Calculated properties

the lead telluride PbTe3 (space group P4/mmm) was studied in r²SCAN+rVV10, where its hyperbolic window width ΔE equals 0.00 eV, its chroma C* equals 7, its lightness index L* equals 87, its a* (CIE 1976 L*a*b*) equals -5, its CIELAB yellow-blue coordinate b* equals -5 and its minimum plasma energy over polarizations equals 7.52 eV.
the lithium titanium oxide LiTiO2 (space group Pmc2_1) was studied in r²SCAN, where its hyperbolic window width ΔE equals 0.10 eV, its chroma C* equals 62, its lightness index L* equals 61, its a* (CIE 1976 L*a*b*) equals 3, its CIELAB yellow-blue coordinate b* equals 62 and its solar absorptance of a flat surface equals 68 %.
Within r²SCAN, Pr2RuCd4 intermetallic (space group P4/nmm) is found to have a hyperbolic window width ΔE of 0.00 eV, a chroma C* of 1, a lightness index L* of 79, an a* (CIE 1976 L*a*b*) of 0.00, a CIELAB yellow-blue coordinate b* of -1 and a solar absorptance of a flat surface of 44 %.
Ag3In8Ga intermetallic (space group P422) was studied in r²SCAN, where its hyperbolic window width ΔE equals 0.00 eV, its chroma C* equals 1, its lightness index L* equals 94, its a* (CIE 1976 L*a*b*) equals 0.00, its CIELAB yellow-blue coordinate b* equals 1 and its minimum plasma energy over polarizations equals 6.57 eV.